Relaxed structures from a DFT study of interstitial H next to interstitial H in CaF2 (Fm-3m)

They can include metastable forms, forms that only their symmetry keeps from distorting, and reference structures, such as a clean host or a free molecule. Many lattices were held, and may come from another functional. Learned potentials proposed many of the starting structures, and made any amorphous part.

A supercell with the defect (24 Ca, 48 F and 2 H atoms), relaxed in r2SCAN:
74
Lattice="2.7193 5.4386 8.1578 -5.4386 -2.7193 8.1578 10.8771 -2.7193 2.7193" pbc="T T T"
Ca 0 0 0.001
Ca 2.72 0.001 2.718
F -1.36 -1.36 4.079
F 1.357 -1.352 4.076
F 6.798 -1.361 4.08
F 9.522 -1.361 4.084
F 4.078 -1.347 4.079
F 1.363 1.352 4.081
F 4.08 1.36 4.078
Ca 2.71 -2.698 5.429
Ca 8.158 -2.72 5.439
Ca -0.001 0 5.439
Ca 5.439 0.001 5.438
Ca 2.727 2.713 5.446
F -1.36 -1.364 6.795
F 4.074 -1.359 6.795
F 6.799 -1.359 6.797
F 9.519 -1.371 6.798
F 1.36 -1.349 6.796
F 1.358 1.36 6.799
F 4.081 1.358 6.799
F 6.787 1.362 6.794
Ca -0.006 -2.712 8.164
Ca 5.44 -2.716 8.16
Ca -2.714 -0.008 8.151
Ca 2.72 0.001 8.157
Ca 8.152 -0.007 8.161
Ca 0.003 2.717 8.159
Ca 5.436 2.722 8.157
F 1.364 -4.079 9.523
F 4.075 -4.082 9.52
F 6.799 -4.077 9.517
F -4.08 -1.371 9.519
F -1.36 -1.356 9.519
F 1.359 -1.361 9.517
F 4.083 -1.355 9.515
F 6.794 -1.36 9.512
F 9.518 -1.361 9.517
F -1.349 1.357 9.516
F 1.365 1.36 9.518
F 4.081 1.358 9.507
F 6.8 1.362 9.508
F 9.516 1.356 9.529
F 12.236 1.361 9.528
F 1.358 4.08 9.516
F 4.08 4.078 9.516
F 6.797 4.079 9.517
Ca 2.717 -2.722 10.875
Ca 0.003 -0.001 10.878
Ca 5.446 0.011 10.858
Ca 2.712 2.725 10.87
Ca 8.164 2.726 10.874
F 1.36 -1.357 12.239
F 4.062 -1.377 12.221
F 6.83 -1.39 12.206
F -1.351 1.361 12.234
F 1.351 1.358 12.24
F 4.049 1.392 12.205
F 6.829 1.392 12.205
F 9.529 1.358 12.241
H 5.238 -0.215 13.381
Ca 5.448 -2.74 13.607
Ca 2.7 0.009 13.605
Ca 8.177 -0.01 13.588
Ca -0.003 2.72 13.594
H 5.639 0.215 13.812
F 4.048 -1.391 14.989
F 6.828 -1.392 14.989
F -1.364 1.36 14.955
F 1.35 1.363 14.958
F 4.047 1.39 14.987
F 6.815 1.376 14.973
F 9.516 1.356 14.954
Ca 5.431 -0.011 16.336

A supercell with the defect (24 Ca, 48 F and 2 H atoms), relaxed in HSE06:
74
Lattice="2.7193 5.4386 8.1578 -5.4386 -2.7193 8.1578 10.8771 -2.7193 2.7193" pbc="T T T"
Ca 0 -0.001 0.001
Ca 2.721 0 2.718
F -1.361 -1.362 4.08
F 1.358 -1.351 4.077
F 6.799 -1.359 4.081
F 9.521 -1.361 4.084
F 4.076 -1.348 4.079
F 1.362 1.35 4.081
F 4.081 1.363 4.078
Ca 2.709 -2.697 5.429
Ca 8.158 -2.72 5.439
Ca -0.001 0 5.44
Ca 5.438 0.001 5.438
Ca 2.727 2.713 5.446
F -1.359 -1.362 6.796
F 4.076 -1.357 6.793
F 6.797 -1.36 6.797
F 9.52 -1.372 6.798
F 1.36 -1.348 6.796
F 1.359 1.361 6.799
F 4.079 1.357 6.799
F 6.787 1.362 6.794
Ca -0.006 -2.712 8.164
Ca 5.44 -2.717 8.16
Ca -2.714 -0.007 8.151
Ca 2.72 0 8.157
Ca 8.152 -0.007 8.16
Ca 0.003 2.716 8.159
Ca 5.436 2.722 8.157
F 1.362 -4.081 9.525
F 4.076 -4.082 9.522
F 6.797 -4.079 9.517
F -4.079 -1.37 9.519
F -1.361 -1.357 9.519
F 1.36 -1.361 9.518
F 4.081 -1.358 9.514
F 6.796 -1.358 9.511
F 9.517 -1.361 9.517
F -1.348 1.357 9.516
F 1.364 1.358 9.518
F 4.082 1.36 9.507
F 6.799 1.362 9.506
F 9.518 1.357 9.529
F 12.234 1.36 9.529
F 1.36 4.081 9.517
F 4.08 4.078 9.516
F 6.799 4.08 9.517
Ca 2.718 -2.722 10.876
Ca 0.003 -0.001 10.879
Ca 5.446 0.011 10.856
Ca 2.712 2.725 10.87
Ca 8.164 2.726 10.875
F 1.359 -1.357 12.239
F 4.064 -1.376 12.219
F 6.829 -1.392 12.206
F -1.352 1.361 12.233
F 1.352 1.359 12.239
F 4.048 1.39 12.205
F 6.829 1.393 12.206
F 9.528 1.355 12.241
H 5.237 -0.215 13.381
Ca 5.448 -2.742 13.606
Ca 2.699 0.009 13.605
Ca 8.178 -0.01 13.588
Ca -0.003 2.72 13.595
H 5.64 0.215 13.812
F 4.048 -1.392 14.987
F 6.829 -1.39 14.989
F -1.364 1.36 14.955
F 1.347 1.361 14.957
F 4.047 1.392 14.987
F 6.813 1.377 14.973
F 9.518 1.358 14.954
Ca 5.431 -0.011 16.337

A supercell with the defect (24 Ca, 48 F and 2 H atoms), relaxed in PBEsol:
74
Lattice="2.7193 5.4386 8.1578 -5.4386 -2.7193 8.1578 10.8771 -2.7193 2.7193" pbc="T T T"
Ca -0.001 0 0.001
Ca 2.721 0 2.718
F -1.362 -1.362 4.079
F 1.358 -1.35 4.077
F 6.799 -1.359 4.08
F 9.521 -1.361 4.084
F 4.076 -1.348 4.079
F 1.362 1.352 4.081
F 4.081 1.362 4.078
Ca 2.708 -2.697 5.428
Ca 8.158 -2.721 5.439
Ca -0.001 0 5.44
Ca 5.438 0.001 5.438
Ca 2.727 2.714 5.446
F -1.358 -1.362 6.796
F 4.076 -1.358 6.794
F 6.797 -1.36 6.797
F 9.521 -1.371 6.798
F 1.36 -1.349 6.796
F 1.359 1.361 6.799
F 4.079 1.357 6.799
F 6.788 1.363 6.794
Ca -0.006 -2.712 8.164
Ca 5.44 -2.716 8.16
Ca -2.714 -0.007 8.151
Ca 2.72 0 8.157
Ca 8.152 -0.007 8.16
Ca 0.003 2.717 8.159
Ca 5.436 2.721 8.157
F 1.362 -4.081 9.524
F 4.076 -4.082 9.521
F 6.798 -4.078 9.517
F -4.079 -1.371 9.52
F -1.361 -1.357 9.519
F 1.36 -1.361 9.518
F 4.082 -1.357 9.515
F 6.795 -1.358 9.511
F 9.517 -1.362 9.517
F -1.348 1.358 9.516
F 1.364 1.359 9.518
F 4.082 1.359 9.507
F 6.799 1.361 9.507
F 9.518 1.357 9.529
F 12.233 1.36 9.529
F 1.359 4.081 9.517
F 4.08 4.077 9.516
F 6.799 4.08 9.517
Ca 2.718 -2.722 10.875
Ca 0.003 -0.001 10.879
Ca 5.447 0.012 10.857
Ca 2.712 2.725 10.87
Ca 8.164 2.726 10.875
F 1.36 -1.358 12.239
F 4.065 -1.374 12.22
F 6.829 -1.392 12.205
F -1.351 1.361 12.233
F 1.352 1.358 12.24
F 4.048 1.391 12.204
F 6.829 1.393 12.206
F 9.528 1.355 12.241
H 5.229 -0.221 13.375
Ca 5.449 -2.741 13.607
Ca 2.7 0.01 13.606
Ca 8.177 -0.011 13.587
Ca -0.003 2.72 13.594
H 5.648 0.221 13.818
F 4.048 -1.392 14.987
F 6.83 -1.39 14.989
F -1.364 1.361 14.955
F 1.347 1.361 14.957
F 4.047 1.391 14.987
F 6.812 1.375 14.972
F 9.517 1.358 14.955
Ca 5.43 -0.012 16.336

A supercell with the defect (24 Ca, 48 F and 2 H atoms), relaxed in RPBE:
74
Lattice="2.7193 5.4386 8.1578 -5.4386 -2.7193 8.1578 10.8771 -2.7193 2.7193" pbc="T T T"
Ca 0 0 0.001
Ca 2.721 0 2.718
F -1.362 -1.362 4.079
F 1.357 -1.35 4.077
F 6.799 -1.359 4.08
F 9.521 -1.362 4.084
F 4.077 -1.348 4.079
F 1.362 1.351 4.081
F 4.081 1.362 4.078
Ca 2.71 -2.697 5.429
Ca 8.158 -2.72 5.439
Ca -0.001 0 5.439
Ca 5.439 0.001 5.438
Ca 2.728 2.712 5.447
F -1.358 -1.363 6.795
F 4.076 -1.357 6.794
F 6.797 -1.36 6.797
F 9.52 -1.371 6.798
F 1.359 -1.349 6.797
F 1.359 1.361 6.799
F 4.079 1.357 6.799
F 6.788 1.363 6.794
Ca -0.007 -2.711 8.164
Ca 5.441 -2.716 8.161
Ca -2.713 -0.008 8.151
Ca 2.72 0 8.157
Ca 8.151 -0.008 8.161
Ca 0.003 2.716 8.159
Ca 5.436 2.722 8.157
F 1.362 -4.08 9.523
F 4.076 -4.081 9.521
F 6.798 -4.079 9.517
F -4.079 -1.37 9.519
F -1.361 -1.357 9.52
F 1.36 -1.36 9.518
F 4.081 -1.357 9.514
F 6.796 -1.359 9.512
F 9.517 -1.362 9.517
F -1.348 1.357 9.516
F 1.364 1.358 9.518
F 4.081 1.36 9.507
F 6.799 1.362 9.507
F 9.517 1.357 9.529
F 12.234 1.359 9.529
F 1.359 4.082 9.517
F 4.08 4.077 9.516
F 6.799 4.081 9.517
Ca 2.717 -2.723 10.874
Ca 0.003 -0.001 10.879
Ca 5.446 0.011 10.857
Ca 2.711 2.726 10.869
Ca 8.165 2.727 10.874
F 1.359 -1.358 12.239
F 4.06 -1.379 12.217
F 6.83 -1.393 12.205
F -1.352 1.36 12.234
F 1.352 1.359 12.239
F 4.047 1.391 12.203
F 6.83 1.394 12.206
F 9.528 1.356 12.241
H 5.237 -0.215 13.381
Ca 5.448 -2.741 13.606
Ca 2.699 0.009 13.605
Ca 8.177 -0.009 13.588
Ca -0.003 2.72 13.594
H 5.64 0.215 13.811
F 4.047 -1.393 14.987
F 6.83 -1.39 14.99
F -1.364 1.361 14.955
F 1.347 1.361 14.957
F 4.046 1.392 14.988
F 6.816 1.379 14.976
F 9.518 1.358 14.955
Ca 5.431 -0.011 16.336
